Computed values

* NiAl(110)/monoclinic HfO2(10-1) stack: r2SCAN+rVV10 with HSE06 band edges (remark: this method failed a lab check: a barrier's change between two metals on one substrate) Schottky barrier height for electrons 1.80 eV, Schottky barrier height for holes 3.86 eV
* LuNbO4(010)/CaGeN2(110) heterojunction: r2SCAN+rVV10 with HSE06 band edges valence band discontinuity ΔEv (positive if higher in LuNbO4) -2.64 eV, conduction band discontinuity ΔEc (positive if higher in LuNbO4) -1.45 eV
* La3S4Br (Pnma): r2SCAN+rVV10 shear modulus G 32 GPa, E 82 GPa
* Ge/Ge0.90625Sn0.09375 heterojunction, pseudomorphic on Si0.25Ge0.75(001): HSE06 with spin–orbit coupling conduction band discontinuity ΔEc (positive if higher in Ge0.90625Sn0.09375) -0.0749 eV, valence band discontinuity ΔEv (positive if higher in Ge) -0.200 eV, calculated bandgap of Ge 0.704 eV, calculated bandgap of Ge0.90625Sn0.09375 0.428 eV
* Sc6Cd2N (No. 225): r²SCAN volume 20.1 Å^3/atom
* Fm-3m Rh(100) on Pm-3m SrTiO3(100): r2SCAN+rVV10 (remark: this method failed a lab check: work of separation) separation work 2.73 J/m²
* NiAl3 (nickel trialuminide) (No. 62): GGA-PBEsol shear modulus G 71 GPa, E 179 GPa; vs experiment: Young's modulus 138 GPa (single crystal, whisker, along its axis, median)
* Al(100) grown on MgS(100): r2SCAN+rVV10 shortest interatomic distance across the interface 2.52 Å, interface dipole Δ 0.405 eV
* Ca4SnSb3 (No. 156): r²SCAN shear modulus G 16 GPa, E 42 GPa
* Tl2Cu2ZrTiTe6 (No. 12): GGA-PBEsol shear modulus G 19 GPa, E 49 GPa
* Ag(111) grown on B4C(010): r2SCAN+rVV10 shortest interatomic distance across the interface 2.18 Å
* ZnGeAs2(110) grown on Si3Ge(112) [diamond structure (110)]: r2SCAN+rVV10 separation work 2.43 J/m², shortest interatomic distance across the interface 2.34 Å, interface dipole Δ -0.158 eV